Calculated properties

HSE06 hybrid DFT run on LaCo3Cr4O12 (Im-3, no. 204) finished: theoretical VBM–CBM gap = 2.29 eV
HSE06 hybrid DFT run on FrRhF6 (R-3, no. 148) finished: theoretical VBM–CBM gap = 2.06 eV
r2SCAN meta-GGA run on YIn2 (Cmmm) finished: theoretical VBM–CBM gap = 0.00 eV
HSE06 hybrid DFT run on Cu2OsCl6 (R-3, no. 148) finished: theoretical VBM–CBM gap = 1.05 eV
HSE06 hybrid DFT run on Cu2P7 (C2/m) finished: theoretical VBM–CBM gap = 1.28 eV
HSE06 hybrid DFT run on Ra2SrNpO6 (P21/c) finished: theoretical VBM–CBM gap = 4.36 eV
HSE06 hybrid DFT run on CsPa(AsO4)2 (P-3m1, no. 164) finished: theoretical VBM–CBM gap = 4.71 eV
HSE06 hybrid DFT run on LiCuF2 (R-3m) finished: theoretical VBM–CBM gap = 3.62 eV